DFT results

With PBEsol (partly with r2SCAN force constants) + T-matrix and Boltzmann transport, we obtain for Sb_In in zinc-blende indium arsenide (F-43m, No. 216) (charge +2, no free-carrier scattering, 1e20 defects/cm³) (remark: the same calculation in r2SCAN missed its lab check on dopants that give free carriers; the defect's scattering is probably a little low; the host's gap nearly or wholly closes in this functional) a mean phonon-defect scattering rate from the force-constant change alone (0.5 THz) of 0.014 ns⁻¹, a mean phonon-defect scattering rate from the force-constant change alone (1 THz) of 1.2 ns⁻¹, a mean phonon-defect scattering rate from the force-constant change alone (1.5 THz) of 50 ns⁻¹ and a mean phonon-defect scattering rate from the force-constant change alone (2 THz) of 40 ns⁻¹.
With PBEsol (partly with r2SCAN force constants) + T-matrix and Boltzmann transport, we obtain for Re_C in cubic diamond (carbon) (charge -1, no free-carrier scattering, 1e20 defects/cm³) (remark: the same calculation in r2SCAN missed its lab check on dopants that give free carriers; from a small supercell, whose images affect the defect strongly) a mean phonon-defect scattering rate from the force-constant change alone (4 THz) of 0.28 ns⁻¹, a mean phonon-defect scattering rate from the force-constant change alone (6 THz) of 1.5 ns⁻¹, a mean phonon-defect scattering rate from the force-constant change alone (8 THz) of 5.0 ns⁻¹, a mean phonon-defect scattering rate from the force-constant change alone (12 THz) of 69 ns⁻¹, a mean phonon-defect scattering rate from the force-constant change alone (16 THz) of 180 ns⁻¹ and a mean phonon-defect scattering rate from the force-constant change alone (24 THz) of 100 ns⁻¹.
Calculations on Ag_C in 3C-silicon carbide (F-43m, No. 216) (charge +3, no free-carrier scattering, 1e20 defects/cm³) with r2SCAN + T-matrix and Boltzmann transport (remark: this method missed its lab check on dopants that give free carriers; the defect's scattering is probably a little low) yield a mean phonon-defect scattering rate from the force-constant change alone (2 THz) of 0.44 ns⁻¹, a mean phonon-defect scattering rate from the force-constant change alone (3 THz) of 6.2 ns⁻¹, a mean phonon-defect scattering rate from the force-constant change alone (4 THz) of 460 ns⁻¹, a mean phonon-defect scattering rate from the force-constant change alone (6 THz) of 31 ns⁻¹, a mean phonon-defect scattering rate from the force-constant change alone (8 THz) of 110 ns⁻¹ and a mean phonon-defect scattering rate from the force-constant change alone (12 THz) of 120 ns⁻¹.
Calculations on F_O in alpha-alumina (charge -1, F relaxed off the site, like an interstitial beside a vacancy, no free-carrier scattering, 1e20 defects/cm³) with PBEsol (partly with r2SCAN force constants) + T-matrix and Boltzmann transport (remark: the same calculation in r2SCAN missed its lab check on dopants that give free carriers; the defect's scattering is probably a little low) yield a mean phonon-defect scattering rate from the force-constant change alone (2 THz) of 12 ns⁻¹, a mean phonon-defect scattering rate from the force-constant change alone (3 THz) of 300 ns⁻¹, a mean phonon-defect scattering rate from the force-constant change alone (4 THz) of 190 ns⁻¹, a mean phonon-defect scattering rate from the force-constant change alone (6 THz) of 160 ns⁻¹, a mean phonon-defect scattering rate from the force-constant change alone (8 THz) of 140 ns⁻¹ and a mean phonon-defect scattering rate from the force-constant change alone (12 THz) of 170 ns⁻¹.
Calculations on Gd_Mg in rock-salt magnesium oxide (charge +1, no free-carrier scattering, 1e20 defects/cm³) with PBEsol (partly with r2SCAN force constants) + T-matrix and Boltzmann transport (remark: the same calculation in r2SCAN missed its lab check on dopants that give free carriers; the defect's scattering is probably a little low) yield a mean phonon-defect scattering rate from the force-constant change alone (2 THz) of 0.10 ns⁻¹, a mean phonon-defect scattering rate from the force-constant change alone (3 THz) of 0.78 ns⁻¹, a mean phonon-defect scattering rate from the force-constant change alone (4 THz) of 3.3 ns⁻¹, a mean phonon-defect scattering rate from the force-constant change alone (6 THz) of 27 ns⁻¹, a mean phonon-defect scattering rate from the force-constant change alone (8 THz) of 110 ns⁻¹ and a mean phonon-defect scattering rate from the force-constant change alone (12 THz) of 200 ns⁻¹.
Calculations on F_i in alpha-germanium (charge -1, no free-carrier scattering, 1e20 defects/cm³) with HSE06 (partly with r2SCAN force constants) + T-matrix and Boltzmann transport (remark: the same calculation in r2SCAN missed its lab check on dopants that give free carriers) yield a mean phonon-defect scattering rate from the force-constant change alone (0.5 THz) of 0.0049 ns⁻¹, a mean phonon-defect scattering rate from the force-constant change alone (1 THz) of 0.092 ns⁻¹, a mean phonon-defect scattering rate from the force-constant change alone (1.5 THz) of 1.1 ns⁻¹, a mean phonon-defect scattering rate from the force-constant change alone (2 THz) of 50 ns⁻¹, a mean phonon-defect scattering rate from the force-constant change alone (3 THz) of 24 ns⁻¹ and a mean phonon-defect scattering rate from the force-constant change alone (4 THz) of 7.9 ns⁻¹.
With HSE06 (partly with r2SCAN force constants) + T-matrix and Boltzmann transport, we obtain for F on O's site in wurtzite ZnO (P63mc) (charge +1, no free-carrier scattering, 1e20 defects/cm³) (remark: the same calculation in r2SCAN missed its lab check on dopants that give free carriers; the defect's scattering is probably a little low; the longest shear waves are probably too slow) a mean phonon-defect scattering rate from the force-constant change alone (0.5 THz) of 0.0053 ns⁻¹ and a mean phonon-defect scattering rate from the force-constant change alone (1 THz) of 0.083 ns⁻¹.
Calculations on Ni_i in wurtzite aluminum nitride (neutral, 1e20 defects/cm³) with HSE06 (partly with r2SCAN force constants) + T-matrix and Boltzmann transport (remark: the same calculation in r2SCAN missed its lab check) yield a mean phonon-defect scattering rate from the force-constant change alone (2 THz) of 0.11 ns⁻¹, a mean phonon-defect scattering rate from the force-constant change alone (3 THz) of 0.67 ns⁻¹, a mean phonon-defect scattering rate from the force-constant change alone (4 THz) of 2.6 ns⁻¹, a mean phonon-defect scattering rate from the force-constant change alone (6 THz) of 21 ns⁻¹, a mean phonon-defect scattering rate from the force-constant change alone (8 THz) of 93 ns⁻¹ and a mean phonon-defect scattering rate from the force-constant change alone (12 THz) of 160 ns⁻¹.
Calculations on Li_i in rhombohedral ZnInGaO4 (indium gallium zinc oxide) (R3m, No. 160) (ordered model, charge +1, no free-carrier scattering, 1e20 defects/cm³) with PBEsol (partly with r2SCAN force constants) + T-matrix and Boltzmann transport (remark: the same calculation in r2SCAN missed its lab check on dopants that give free carriers; the defect's scattering is probably a little low; the real, disordered material conducts heat much less well) yield a mean phonon-defect scattering rate from the force-constant change alone (0.5 THz) of 0.013 ns⁻¹, a mean phonon-defect scattering rate from the force-constant change alone (1 THz) of 0.20 ns⁻¹, a mean phonon-defect scattering rate from the force-constant change alone (1.5 THz) of 1.2 ns⁻¹, a mean phonon-defect scattering rate from the force-constant change alone (2 THz) of 4.5 ns⁻¹, a mean phonon-defect scattering rate from the force-constant change alone (3 THz) of 50 ns⁻¹ and a mean phonon-defect scattering rate from the force-constant change alone (4 THz) of 53 ns⁻¹.
Calculations on Re_Si in diamond cubic silicon (charge -1, no free-carrier scattering, 1e20 defects/cm³) with PBEsol (partly with r2SCAN force constants) + T-matrix and Boltzmann transport (remark: the same calculation in r2SCAN missed its lab check on dopants that give free carriers; from a small supercell, whose images affect the defect strongly) yield a mean phonon-defect scattering rate from the force-constant change alone (1 THz) of 0.059 ns⁻¹, a mean phonon-defect scattering rate from the force-constant change alone (1.5 THz) of 0.34 ns⁻¹, a mean phonon-defect scattering rate from the force-constant change alone (2 THz) of 1.4 ns⁻¹, a mean phonon-defect scattering rate from the force-constant change alone (3 THz) of 56 ns⁻¹, a mean phonon-defect scattering rate from the force-constant change alone (4 THz) of 110 ns⁻¹ and a mean phonon-defect scattering rate from the force-constant change alone (6 THz) of 69 ns⁻¹.
Calculations on Hf on In's site in bixbyite In2O3 (Ia-3) (C2-symmetric In site, charge +1, no free-carrier scattering, 1e20 defects/cm³) with PBEsol (partly with r2SCAN force constants) + T-matrix and Boltzmann transport (remark: the same calculation in r2SCAN missed its lab check on dopants that give free carriers; the defect's scattering is probably a little low) yield a mean phonon-defect scattering rate from the force-constant change alone (0.5 THz) of 0.0025 ns⁻¹, a mean phonon-defect scattering rate from the force-constant change alone (1 THz) of 0.050 ns⁻¹, a mean phonon-defect scattering rate from the force-constant change alone (1.5 THz) of 0.32 ns⁻¹, a mean phonon-defect scattering rate from the force-constant change alone (2 THz) of 1.4 ns⁻¹, a mean phonon-defect scattering rate from the force-constant change alone (3 THz) of 10 ns⁻¹ and a mean phonon-defect scattering rate from the force-constant change alone (4 THz) of 14 ns⁻¹.
Calculations on Hf_Ga in 3C-gallium phosphide (charge +1, no free-carrier scattering, 1e20 defects/cm³) with HSE06 (partly with r2SCAN force constants) + T-matrix and Boltzmann transport (remark: the same calculation in r2SCAN missed its lab check on dopants that give free carriers; the defect's scattering is probably a little low; from a small supercell, whose images affect the defect strongly) yield a mean phonon-defect scattering rate from the force-constant change alone (0.5 THz) of 0.025 ns⁻¹, a mean phonon-defect scattering rate from the force-constant change alone (1 THz) of 0.45 ns⁻¹, a mean phonon-defect scattering rate from the force-constant change alone (1.5 THz) of 3.0 ns⁻¹, a mean phonon-defect scattering rate from the force-constant change alone (2 THz) of 14 ns⁻¹ and a mean phonon-defect scattering rate from the force-constant change alone (3 THz) of 66 ns⁻¹.
Calculations on C on Ga's site in zinc-blende GaAs (F-43m) (charge +1, no free-carrier scattering, 1e20 defects/cm³) with r2SCAN + T-matrix and Boltzmann transport (remark: this method missed its lab check on dopants that give free carriers; the defect's scattering is probably a little low) yield a mean phonon-defect scattering rate from the force-constant change alone (0.5 THz) of 0.0049 ns⁻¹, a mean phonon-defect scattering rate from the force-constant change alone (1 THz) of 0.12 ns⁻¹, a mean phonon-defect scattering rate from the force-constant change alone (1.5 THz) of 1.6 ns⁻¹, a mean phonon-defect scattering rate from the force-constant change alone (2 THz) of 18 ns⁻¹, a mean phonon-defect scattering rate from the force-constant change alone (3 THz) of 65 ns⁻¹ and a mean phonon-defect scattering rate from the force-constant change alone (4 THz) of 14 ns⁻¹.
Calculations on Zr on Si's site in zinc-blende GeSi (F-43m) (ordered model, neutral, Zr relaxed off the site, 1e20 defects/cm³) with HSE06 (partly with r2SCAN force constants) + T-matrix and Boltzmann transport (remark: the same calculation in r2SCAN missed its lab check; from a small supercell, whose images affect the defect strongly; the real, disordered material conducts heat much less well) yield a mean phonon-defect scattering rate from the force-constant change alone (0.5 THz) of 0.048 ns⁻¹, a mean phonon-defect scattering rate from the force-constant change alone (1 THz) of 0.88 ns⁻¹, a mean phonon-defect scattering rate from the force-constant change alone (1.5 THz) of 6.2 ns⁻¹, a mean phonon-defect scattering rate from the force-constant change alone (2 THz) of 46 ns⁻¹, a mean phonon-defect scattering rate from the force-constant change alone (3 THz) of 140 ns⁻¹ and a mean phonon-defect scattering rate from the force-constant change alone (4 THz) of 93 ns⁻¹.
Calculations on F on O's site in monoclinic HfO2 (P21/c) (threefold O site, charge +1, no free-carrier scattering, 1e20 defects/cm³) with PBEsol (partly with r2SCAN force constants) + T-matrix and Boltzmann transport (remark: the same calculation in r2SCAN missed its lab check on dopants that give free carriers; the defect's scattering is probably a little low; the host's anharmonic force constants fit less well than usual) yield a mean phonon-defect scattering rate from the force-constant change alone (1.5 THz) of 0.36 ns⁻¹, a mean phonon-defect scattering rate from the force-constant change alone (2 THz) of 1.2 ns⁻¹, a mean phonon-defect scattering rate from the force-constant change alone (3 THz) of 7.5 ns⁻¹, a mean phonon-defect scattering rate from the force-constant change alone (4 THz) of 18 ns⁻¹, a mean phonon-defect scattering rate from the force-constant change alone (6 THz) of 27 ns⁻¹ and a mean phonon-defect scattering rate from the force-constant change alone (8 THz) of 42 ns⁻¹.
With HSE06 (partly with r2SCAN force constants) + T-matrix and Boltzmann transport, we obtain for H_O in beta-gallium oxide (C2/m, No. 12) (threefold (two tetrahedral Ga neighbors) O site, charge +1, no free-carrier scattering, 1e20 defects/cm³) (remark: the same calculation in r2SCAN missed its lab check on dopants that give free carriers; the defect's scattering is probably a little low) a mean phonon-defect scattering rate from the force-constant change alone (1.5 THz) of 0.92 ns⁻¹, a mean phonon-defect scattering rate from the force-constant change alone (2 THz) of 3.3 ns⁻¹, a mean phonon-defect scattering rate from the force-constant change alone (3 THz) of 41 ns⁻¹, a mean phonon-defect scattering rate from the force-constant change alone (4 THz) of 50 ns⁻¹ and a mean phonon-defect scattering rate from the force-constant change alone (6 THz) of 54 ns⁻¹.
With PBEsol (partly with r2SCAN force constants) + T-matrix and Boltzmann transport, we obtain for Er_Si in beta-silicon nitride (charge -1, no free-carrier scattering, 1e20 defects/cm³) (remark: the same calculation in r2SCAN missed its lab check on dopants that give free carriers; the defect's scattering is probably a little low; this method makes the pure crystal's conductivity far too high) a mean phonon-defect scattering rate from the force-constant change alone (2 THz) of 4.8 ns⁻¹, a mean phonon-defect scattering rate from the force-constant change alone (3 THz) of 54 ns⁻¹, a mean phonon-defect scattering rate from the force-constant change alone (4 THz) of 210 ns⁻¹, a mean phonon-defect scattering rate from the force-constant change alone (6 THz) of 230 ns⁻¹, a mean phonon-defect scattering rate from the force-constant change alone (8 THz) of 190 ns⁻¹ and a mean phonon-defect scattering rate from the force-constant change alone (12 THz) of 120 ns⁻¹.
With PBEsol (partly with r2SCAN force constants) + T-matrix and Boltzmann transport, we obtain for Sn_P in zinc-blende indium phosphide (charge -1, no free-carrier scattering, 1e20 defects/cm³) (remark: the same calculation in r2SCAN missed its lab check on dopants that give free carriers; the defect's scattering is probably a little low) a mean phonon-defect scattering rate from the force-constant change alone (0.5 THz) of 0.034 ns⁻¹, a mean phonon-defect scattering rate from the force-constant change alone (1 THz) of 1.1 ns⁻¹, a mean phonon-defect scattering rate from the force-constant change alone (1.5 THz) of 58 ns⁻¹, a mean phonon-defect scattering rate from the force-constant change alone (2 THz) of 51 ns⁻¹ and a mean phonon-defect scattering rate from the force-constant change alone (3 THz) of 1.9 ns⁻¹.
Calculations on Cd on Ga's site in wurtzite GaN (P63mc) (charge -1, no free-carrier scattering, 1e20 defects/cm³) with HSE06 (partly with r2SCAN force constants) + T-matrix and Boltzmann transport (remark: the same calculation in r2SCAN missed its lab check on dopants that give free carriers; the defect's scattering is probably a little low) yield a mean phonon-defect scattering rate from the force-constant change alone (1 THz) of 0.038 ns⁻¹, a mean phonon-defect scattering rate from the force-constant change alone (1.5 THz) of 0.20 ns⁻¹, a mean phonon-defect scattering rate from the force-constant change alone (2 THz) of 0.72 ns⁻¹, a mean phonon-defect scattering rate from the force-constant change alone (3 THz) of 7.9 ns⁻¹, a mean phonon-defect scattering rate from the force-constant change alone (4 THz) of 80 ns⁻¹ and a mean phonon-defect scattering rate from the force-constant change alone (6 THz) of 35 ns⁻¹.
Calculations on Ga_Zr in monoclinic zirconia (charge -1, no free-carrier scattering, 1e20 defects/cm³) with PBEsol (partly with r2SCAN force constants) + T-matrix and Boltzmann transport (remark: the same calculation in r2SCAN missed its lab check on dopants that give free carriers; the defect's scattering is probably a little low; the host's anharmonic force constants fit less well than usual) yield a mean phonon-defect scattering rate from the force-constant change alone (1.5 THz) of 2.4 ns⁻¹, a mean phonon-defect scattering rate from the force-constant change alone (2 THz) of 11 ns⁻¹, a mean phonon-defect scattering rate from the force-constant change alone (3 THz) of 93 ns⁻¹, a mean phonon-defect scattering rate from the force-constant change alone (4 THz) of 98 ns⁻¹, a mean phonon-defect scattering rate from the force-constant change alone (6 THz) of 87 ns⁻¹ and a mean phonon-defect scattering rate from the force-constant change alone (8 THz) of 110 ns⁻¹.
With r2SCAN + T-matrix and Boltzmann transport, we obtain for C_Al in zinc-blende aluminum arsenide (F-43m, No. 216) (neutral, 1 unpaired electron, 1e20 defects/cm³) (remark: this method missed its lab check; leaves out scattering by the defect's spin or reorientation; the change in the bonds probably reaches beyond the atoms calculated) a mean phonon-defect scattering rate from the force-constant change alone (0.5 THz) of 0.018 ns⁻¹, a mean phonon-defect scattering rate from the force-constant change alone (1 THz) of 0.31 ns⁻¹, a mean phonon-defect scattering rate from the force-constant change alone (1.5 THz) of 1.8 ns⁻¹, a mean phonon-defect scattering rate from the force-constant change alone (2 THz) of 7.4 ns⁻¹, a mean phonon-defect scattering rate from the force-constant change alone (3 THz) of 32 ns⁻¹ and a mean phonon-defect scattering rate from the force-constant change alone (4 THz) of 20 ns⁻¹.
Calculations on Sb_B in cubic boron arsenide (F-43m, No. 216) (neutral, 1e20 defects/cm³) with r2SCAN + T-matrix and Boltzmann transport (remark: this method missed its lab check; rough, as its electronic state depends on the k-points; rough, as an atom is too loosely held to be harmonic) yield a mean phonon-defect scattering rate from the force-constant change alone (1.5 THz) of 480 ns⁻¹, a mean phonon-defect scattering rate from the force-constant change alone (2 THz) of 21 ns⁻¹, a mean phonon-defect scattering rate from the force-constant change alone (3 THz) of 69 ns⁻¹, a mean phonon-defect scattering rate from the force-constant change alone (4 THz) of 69 ns⁻¹, a mean phonon-defect scattering rate from the force-constant change alone (6 THz) of 71 ns⁻¹ and a mean phonon-defect scattering rate from the force-constant change alone (8 THz) of 67 ns⁻¹.